When Sc<sub>2</sub>Rh<sub>5</sub>B<sub>2</sub>Sb (P4/mbm, #127) is calculated with r²SCAN, the mean Bader charge (Sc) is 1.67 e, the mean Bader charge (Rh) is -0.65 e, the mean Bader charge (B) is -0.18 e and the mean Bader charge (Sb) is 0.29 e.